Calculated properties

When an excess oxygen atom in a-Zr$_{41}$Si$_{11}$N$_{48}$ (in one cell, at the highest saddle of the easiest endless path, with nearby atoms Zr 2.04, Zr 2.06, Si 2.36 Å away) is calculated with DFT-r2SCAN (remark: a learned potential made the glass), the ν$_{imag}$ of O, frozen host, lowest of three modes is 153 cm^-1, the O local vibrational mode (LVM) frequency (middle of three, fixed host) is 433 cm^-1 and the oxygen vibrational wavenumber in the fixed host (highest of three modes) is 503 cm^-1.